Simulation summary

Compound, Symmetry, System, Theory, Remark, Result
polar orthorhombic hafnium(IV) oxide, Pca2₁, "C_O-C_O associate, charge -1, spin 1/2, on the O site with 4 Hf at a mean 2.18 Å and the O site with 4 Hf at a mean 2.18 Å, about C1 symmetry, nucleus: O with 4 Hf at 2.12 to 2.22 Å, 2.83 Å from the atom with the most spin", HSE06, the electron may be partly the host's own, ¹⁷O hyperfine coupling (Axx + Ayy + Azz)/3 -6.41 MHz; anisotropic ¹⁷O hyperfine coupling constant b (A∥ = a + 2b) -1.61 MHz; CQ(¹⁷O) -1.41 MHz; asymmetry parameter of the electric-field-gradient (EFG) tensor 0.66; spin density integrated over the atom's Voronoi cell 0.011 electrons; s-projected spin magnetization within the atom's PAW sphere 0.001 electrons
Ti(N(CH3)2)3Cp adsorbed on Si-terminated C54-TiSi2(111) precovered with 17.6 Ti per nm², -, in-plane cell area 1.82 nm², optB88-vdW//rev-vdW-DF2, the same calculation in rev-vdW-DF2 missed its lab check on clean surfaces, ΔEf (reference: Ti(N(CH₃)₂)3Cp gas) -3.58 eV